Simulation summary

We ran PBEsol on ClCsKO<sub>2</sub> (Cm) and found that its highest Gamma-point phonon wavenumber of the calculated cell is 1185 cm⁻¹.

When AgAs<sub>2</sub>AuBa<sub>2</sub> (Amm2) is calculated with PET-MAD-S 1.6 (machine-learned potential), the highest Gamma-point phonon wavenumber of the calculated cell is 171.7 cm⁻¹.

We ran r²SCAN+D3(BJ) on ClSeY (Pmmn) and found that its highest Gamma-point phonon wavenumber of the calculated cell is 262.1 cm⁻¹.

When AsClSe (P2<sub>1</sub>/m) is calculated with SevenNet-0+D3(BJ) (machine-learned potential), the highest Gamma-point phonon wavenumber of the calculated cell is 244.3 cm⁻¹.

We ran PET-MAD-S 1.6 (machine-learned potential) on Ca<sub>2</sub>Ge<sub>2</sub>Se<sub>3</sub>Te (Pm) and found that its highest Gamma-point phonon wavenumber of the calculated cell is 225.5 cm⁻¹ and its CaGeTe<sub>2</sub>–CaGeSe<sub>2</sub> mixing energy (R-3m endmembers as reference) is 13.63 meV/atom.

We ran r²SCAN on Ba<sub>2</sub>NiO<sub>6</sub>Pd (P-3m1) and found that its highest Gamma-point phonon wavenumber of the calculated cell is 621.6 cm⁻¹.

We ran SevenNet-l3i5 (machine-learned potential) on La2SbO2 (I4/mmm) and found that its highest Gamma-point phonon wavenumber of the calculated cell is 517.1 cm⁻¹.

We ran PBEsol on Br<sub>3</sub>Cl<sub>3</sub>Cs<sub>2</sub>InNa (Fmm2) and found that its highest Gamma-point phonon wavenumber of the calculated cell is 254.6 cm⁻¹.

We ran HSE06 on Ag2Al2Se3S (C2) and found that its highest Gamma-point phonon wavenumber of the calculated cell is 419.2 cm⁻¹ and its AgAlSe<sub>2</sub>–AgAlS<sub>2</sub> mixing energy (I-42d endmembers as reference) is 3.412 meV/atom.

We ran PBEsol on O<sub>3</sub>PdSr<sub>2</sub> (Immm) and found that its highest Gamma-point phonon wavenumber of the calculated cell is 737.7 cm⁻¹.

When MoN<sub>2</sub> (P6<sub>4</sub>22) is calculated with r²SCAN, the highest Gamma-point phonon wavenumber of the calculated cell is 1130 cm⁻¹.

When BiO<sub>8</sub>SbV<sub>2</sub> (P2) is calculated with r²SCAN+D3(BJ)-ATM, the highest Gamma-point phonon wavenumber of the calculated cell is 903.4 cm⁻¹.

When wurtzite AlP is calculated with r²SCAN, the highest Gamma-point phonon wavenumber of the calculated cell is 439.5 cm⁻¹.

We ran r²SCAN on Th2N2BrCl (P4mm) and found that its highest Gamma-point phonon wavenumber of the calculated cell is 673.5 cm⁻¹ and its ThNCl–ThNBr mixing energy (P4/nmm endmembers as reference) is 6.305 meV/atom.

We ran N12 on defect stannite Ga<sub>2</sub>Se<sub>4</sub>Zn (I-42m) and found that its highest Gamma-point phonon wavenumber of the calculated cell is 271.4 cm⁻¹.

When BaCa<sub>2</sub>Nb<sub>2</sub>O<sub>9</sub>Sr (P-3m1) is calculated with r²SCAN, the highest Gamma-point phonon wavenumber of the calculated cell is 876.1 cm⁻¹.

When HfTiN2S (I4mm) is calculated with PBEsol, the highest Gamma-point phonon wavenumber of the calculated cell is 828.8 cm⁻¹.

We ran r²SCAN on GeO<sub>7</sub>SiY<sub>2</sub> (P2<sub>1</sub>/m) and found that its highest Gamma-point phonon wavenumber of the calculated cell is 1002 cm⁻¹ and its Y<sub>2</sub>Si<sub>2</sub>O<sub>7</sub>–Y<sub>2</sub>Ge<sub>2</sub>O<sub>7</sub> mixing energy (P21/m endmembers as reference) is 0.459 meV/atom.

When InFeF6 (P-1) (-1% uniaxial strain along [11-20]) is calculated with r²SCAN, the highest Gamma-point phonon wavenumber of the calculated cell is 610.3 cm⁻¹ and the largest on-site spin moment is 4.189 μB.

We ran r²SCAN+rVV10 on Pb2CdO2Cl2 (C2/m) and found that its highest Gamma-point phonon wavenumber of the calculated cell is 478.0 cm⁻¹.

When Cd3SbBr2Cl (Pm) is calculated with HSE06, the highest Gamma-point phonon wavenumber of the calculated cell is 234.4 cm⁻¹ and the Cd<sub>3</sub>SbBr<sub>3</sub>–Cd<sub>3</sub>SbCl<sub>3</sub> mixing energy (Pm endmembers as reference) is -2.008 meV/atom.

When Sr4MnCuO6 (C2/m) is calculated with r²SCAN, the highest Gamma-point phonon wavenumber of the calculated cell is 564.0 cm⁻¹, the largest on-site spin moment is 2.922 μB and the Sr<sub>2</sub>CuO<sub>3</sub>–Sr<sub>2</sub>MnO<sub>3</sub> mixing energy (Immm endmembers as reference) is -5.129 meV/atom.

When Mg<sub>4</sub>S<sub>4</sub>TeZn (I-4) is calculated with r²SCAN, the highest Gamma-point phonon wavenumber of the calculated cell is 342.4 cm⁻¹ and the Zn<sub>5</sub>S<sub>4</sub>Te–Mg<sub>5</sub>S<sub>4</sub>Te mixing energy (I-4 endmembers as reference) is 19.15 meV/atom.

When Y4Se3SCl4 (Fmm2) is calculated with HSE06+D3, the highest Gamma-point phonon wavenumber of the calculated cell is 278.3 cm⁻¹ and the YSCl–YSeCl mixing energy (Pmmn endmembers as reference) is 3.616 meV/atom.